DFT results

r2SCAN+rVV10 with HSE06 band edges run on CaGa4O7 (100) on a rhombohedral MoS2 (0001) substrate finished: valence band offset (CaGa4O7 relative to MoS2) = -1.47 eV, conduction band offset (CaGa4O7 relative to MoS2) = 1.60 eV
r2SCAN+rVV10 run on CuZn (110)/Ru-terminated RuSi (111) (caesium chloride structure) interface finished: separation work = 3.04 J/m², interfacial work of adhesion (bounded above by 2γ of the metal) = 3.04 J/m², Young's contact angle = 28 degrees, film–substrate separation = 1.85 Å
r2SCAN+rVV10 run on ML WSe2 covered by Zr3GeO8 (101) (remark: this method missed its lab check) finished: film material's bulk static relative permittivity normal to the interface = 24.4, optical permittivity ε_opt of the film material (bulk crystal, along the film normal) = 4.86
r2SCAN with HSE06 band edges run on VCoSi/Si (110) stack (remark: this method failed its lab check) finished: n-SBH = 0.54 eV, p-SBH = 0.58 eV